Computed values

Calculations on NdNi4C4 in P42/n with PBE yield a formation energy of 0.13 eV per atom.

Calculations on CaHgOS in P63mc, #186 (+0.8% (0001) biaxial strain) with SevenNet-0 (machine-learned potential) yield a volume of 20.7 Å³ per atom.